## Co2AlSi (No. 4)
PET-OMat-S (machine-learned potential) results
energy of mixing from CoSi and CoAl in the P213 structure: -40.66 meV/atom

## MnAu2 (No. 62), neutral He interstitial, 24-atom cell
DFT (PBEsol) results
density of states within about 0.4 eV of the Fermi level: 0.511 states/eV per atom
spin polarisation near the Fermi level: 0.96 %
net spin moment of the cell: 0.155 μB
largest spin moment on one atom: 3.923 μB